First-principles data

With DD-r2SCAN, we obtain for a S(O) center in monoclinic HfO₂ (O sublattice position coordinated by 3 Hf atoms, mean separation 2.08 Å, total spin magnetization 0 μB (charge state 0), 1 μB (charge state -1)) (remark: such values missed their lab check) a vertical photoionization energy (electron release from charge -1) of 1.46 eV.